MoIr5 in Cmmm
functional: PBEsol
formation energy from the elements: -0.21 eV per atom

tetragonal HfThSi2O8 in I-4m2, No. 119
functional: r2SCAN
formation energy from the elements: -3.53 eV per atom